According to PBEsol, Cs2BrClF12 in R-3 has a mixing energy relative to CsClF6 and CsBrF6 in the R-3 structure of 0.178 meV/atom.